Computed values

Q: What does PBE+U give for LiGdSn (P63mc)?
A: The volume is 23.9 Å³ per atom.

Q: What does PET-OMat-S (machine-learned potential) give for CaNiCoC2 (I-4m2)?
A: The volume is 11.6 Å³ per atom.

Task: estimate the PBEsol result for Ba3Ge2Si2 (Immm).
Answer: volume 28.5 Å³ per atom

Q: What does HSE06 give for RhPtAgAl (F-43m) (at 10 GPa)?
A: The volume is 14.3 Å³ per atom.